DFT results

| Compound | Symmetry | Functional | Atomic volume [Å^3/atom] |
|---|---|---|---|
| orthorhombic CeNi<sub>4</sub>Si | Cmmm, orthorhombic | r2SCAN meta-GGA | 13.5 |